r2SCAN+U+rVV10 gives Rb2NiBr5 in I4mm a magnetization of 0.044 T.
r2SCAN+rVV10 gives C32H22CuF2N6S4 in C2/m a magnetization of 0.015 T.
r2SCAN+rVV10 gives Cs3CeCu2Cl9 in P-3m1 a magnetization of 0.045 T and a degree of spin polarisation at the Fermi energy of -3 %.
r2SCAN predicts that V6WAl in Amm2 has a magnetization of 0.065 T and a degree of spin polarisation at the Fermi energy of -17 %.
r2SCAN predicts that CsKTcO4 in P21/m has a magnetization of 0.074 T.
r2SCAN+U predicts that CoMnAlO4 in P4_122 has a magnetization of 0.16 T.
r2SCAN+U+rVV10 predicts that PbCu2MnCl8 in P-1 has a magnetization of 0.12 T and a degree of spin polarisation at the Fermi energy of 100 %.
r2SCAN+U gives SrMo(BO3)2 in R-3 a magnetization of 0.20 T.
r2SCAN gives Na3V5Se10 in P1 a magnetization of 0.23 T.
r2SCAN gives WMo2Cr in P4mm a magnetization of 0.035 T and a degree of spin polarisation at the Fermi energy of -14 %.
r2SCAN predicts that CaY3Mg4 in P4/mmm has a magnetization of 0.020 T and a degree of spin polarisation at the Fermi energy of -3 %.
r2SCAN+U+rVV10 predicts that C6H18Mn2O16 in P-1 has a magnetization of 0.32 T.